First-principles data

Crystal & Symmetry & System & Functional & Remark & Result \\
\hline
WCo2Pt & I-4m2, #119 & (100) surface plane, film thickness 3.7 Å & PBEsol+SOC & doubtful: the result may owe much to the strain of another method's geometry & total magnetic moment per atom 0.8 μ_B/atom \\
CaNi2P4 & Fddd, #70 & (100) surface plane, film thickness 3.8 Å & r2SCAN+rVV10 & - & WF 4.5 eV \\
Ba2CrO3F & P4/nmm, #129 & (100) surface plane, film thickness 9.8 Å & DFT-r2SCAN & - & E_vac − E_VBM 2.2 eV \\
CaMgIn & Pnma, #62 & neutral V_Mg, supercell size: 24 atoms & DFT-r2SCAN & - & average outward displacement of the defect's nearest neighbors -0.042 Å; largest host-atom relaxation distance 0.206 Å \\
CsHgBiF6 & P312, #149 & (11-20) surface plane, film thickness 6.2 Å & HSE12+SOC & - & calculated VBM–CBM gap 6.1 eV \\
HfNb2P & Cmcm, #63 & (010) surface plane, film thickness 4.9 Å & TM & - & WF 3.8 eV \\
Hf3Ru2Ni & P4/mmm, #123 & (110) surface plane, film thickness 6.8 Å & DFT-HSE06 & - & density of states N(E) averaged over approximately E_F ± 0.2 eV 0.486 states/eV per atom \\
Sr2IrPt3Ge4 & C222, #21 & - & DFT-r2SCAN & - & density of states N(E) averaged over approximately E_F ± 0.4 eV 0.425 states/eV per atom \\